[scalar-relativistic r2SCAN] argon–scandium neutral-atom pair in isolation, most stable electronic state found: gap from the lowest to the next electron configuration found with the atoms 1.6 Å apart = 0.16 eV, gap from the lowest to the next electron configuration found with the atoms 1.8 Å apart = 0.14 eV, gap from the lowest to the next electron configuration found with the atoms 2 Å apart = 0.17 eV, gap from the lowest to the next electron configuration found with the atoms 2.2 Å apart = 0.04 eV, gap from the lowest to the next electron configuration found with the atoms 2.4 Å apart = 0.01 eV, gap from the lowest to the next electron configuration found with the atoms 2.6 Å apart = 0.05 eV